DFT results

According to GFN1-xTB (tight binding), hcp Ag (biaxially strained by +3% in the (0001) plane, cell otherwise fixed) (remark: without LO-TO splitting) has a highest optical phonon frequency at Γ of 144 cm-1.